* Ca/Hf co-doped zinc-blende Al$_{0.75}$Sc$_{0.25}$N (8.33% Ca and 8.33% Hf, as fractions of cation sites), fully relaxed, single Al$_{28}$Sc$_{12}$Hf$_{4}$Ca$_{4}$N$_{48}$ SQS: DFT-PBEsol (remark: not checked against measurements) lattice constant a 4.606 Å
* amorphous 1:3:6 indium-gallium-zinc oxide, Ga atom (neighbours O at 1.87, 1.89, 1.93, 1.99 and 2.01 Å; nearest metal Zn at 2.80 Å; 3.84 Å from the defect) at an O vacancy holding one H (charge 0; as H on metal; the missing O was bonded to 2 Ga and 1 Zn; nearest metals Ga at 1.7 Å, Zn at 2.0 Å, Ga at 2.3 Å, Zn at 3.2 Å and Ga at 3.3 Å): HSE06 on r²SCAN geometries (remark: not checked against measurements; a learned potential made the glass; this method's Ga and In couplings were 30 to 70% too small in two measured radicals; the isotropic part lacks core polarization; this form is never the stable one in HSE06) isotropic ⁶⁹Ga hyperfine coupling 70.0 MHz, principal ⁶⁹Ga hyperfine value (smallest in size) 66.6 MHz, principal ⁶⁹Ga hyperfine value (middle in size) 66.9 MHz, principal ⁶⁹Ga hyperfine value (largest in size) 76.6 MHz
* low-cristobalite SiO$_{2}$(101) (single-silanol coverage: 4.9 nm⁻²), band of the rock of CH3 bonded to N (mixed with the antisymmetric N-C stretch of CH3 bonded to N; the 3rd highest in wavenumber of 3 such; one mode per cell) at the reacting site after the step Zn-O-H* + Hf(NMe2)4 → Zn-O-Hf(NMe2)3* + HNMe2 (earlier: ZnMe2 binds at O-H and loses Me as CH4, then H2O replaces the grafted group's Me with OH, releasing CH4), cell area 1.6 nm²: r²SCAN+rVV10 (remark: such values missed their lab check in r2SCAN+rVV10; the product may have lower forms) harmonic wavenumber 1064 cm-1, harmonic wavenumber with D in place of H 828 cm-1
* hydroxylated monoclinic HfO2(001), with 7.6 bridging OH per nm², Hf atom (in C3H8HfN; bonded to N, and to 4 O of the surface) of the adsorbed product of the step O-H* + (O)2Hf(NEtMe)2* → (O)3Hf(NEtMe)* + HNEtMe (earlier: Hf(NEtMe)4 binds at O-H and loses NEtMe as HNEtMe, then the grafted group loses NEtMe as HNEtMe to another O-H), coverage 0.95 per nm²: HSE06 ΔSCF on r²SCAN+rVV10 geometries (remark: its lab check passed, but had no case like this; its calibration, in a metal, may not carry over; the product may have lower forms; less sure for a transition metal in a compound) core-level Hf 4f7/2 binding energy (from the vacuum level of the adsorbate-free surface, calibrated to one measured line) 20.99 eV
* atomic Cl adsorbed on Si-terminated Mo3Si(110) precovered with 7.4 Br per nm², 1.35 nm² cell: r²SCAN+rVV10//rev-vdW-DF2 (remark: the same calculation in rev-vdW-DF2 missed its lab check on clean surfaces) adsorption energy (negative if bound) -2.50 eV, change in adsorption energy from the clean surface (positive if weaker) 0.85 eV
* wurtzite AlN, Ca atom occupying an Al lattice site paired with a Be atom occupying an Al lattice site, charge -1, spin 1/2, about C1 symmetry, nucleus: Be with 4 N at 1.79 to 1.82 Å, part of the defect, 1.79 Å from the atom with the most spin: DD-PBE0 on HSE06 geometries isotropic ⁹Be hyperfine coupling a 4.59 MHz, axial ⁹Be hyperfine coupling b (A∥ = a + 2b) -0.97 MHz, quadrupole coupling eQVzz/h of ⁹Be 0.35 MHz, net spin on the atom (in its Voronoi cell) -0.008 electrons
* gas-phase protolysis Rh(C2H4)2(acac) + HI → Rh(C2H4)2I + Hacac, Hacac: acetylacetone (enol), acac: acetylacetonate: r²SCAN-D4 on a saddle from the learned potential OrbMol-v2 (remark: not checked against measurements; DFT didn't confirm this saddle) transition-state electronic energy relative to the separated reactants (singlet path) 10.0 kJ/mol
* H_i in a-Ga-Zn-O (Ga:Zn = 5:1), structure 2, 174 atoms per cell: HSE06 + transition-state theory with r²SCAN prefactors (remark: a learned potential made the glass; the activation energy is too high, to judge by measurements) log10 of the defect's diffusivity in cm²/s (charge +1, at 100 °C) -12.6, log10 of the defect's diffusivity in cm²/s (charge +1, at 200 °C) -10.5, log10 of the defect's diffusivity in cm²/s (charge +1, at 300 °C) -9.1, log10 of the defect's diffusivity in cm²/s (charge +1, at 400 °C) -8.3
* scandium-doped tetragonal HfO$_{2}$ (space group P42/nmc) with Sc on 12.5% of its cation sites and compensating vacancies on 3.12% of its O sites, in-plane lattice fixed to the polar phase's (111) plane at -2% biaxial strain, most stable orientation of this phase, one Hf$_{28}$Sc$_{4}$O$_{62}$ special quasirandom structure: r²SCAN+rVV10 (remark: this method missed its lab check; the tetragonal cell is distorted, and is tetragonal only on average) energy relative to the polar Pca21 film -6.1 meV per formula unit
* monoclinic Ga$_{2}$O$_{3}$, Ce atom occupying a Ga lattice site, octahedrally coordinated Ga site, q = +1, defect density 1e20 cm⁻³, without phonon-carrier scattering, orientation-averaged: PBEsol (partly with r²SCAN force constants) + T-matrix and Boltzmann transport (remark: the same calculation in r2SCAN missed its lab check on dopants that give free carriers) lattice thermal conductivity at 300 K (with only the defect's mass change) 15.7 W/(m K)
* gas-phase dissociation ZrH(vinyl)3 → Zr(vinyl)3 + H: r²SCAN-D4//ωB97X-D3(BJ) (remark: not checked against measurements) bond dissociation energy at 0 K 2.89 eV
* OOH adsorbed on Ir(111) precovered with 1.9 (Cp) per nm², 1.61 nm² cell: optB88-vdW//rev-vdW-DF2 (remark: the same calculation in rev-vdW-DF2 missed its lab check on clean surfaces; an adsorbed state may be short-lived; the layer has a lower arrangement that the search missed) formation energy (against H2O(g) and H2(g)) 2.83 eV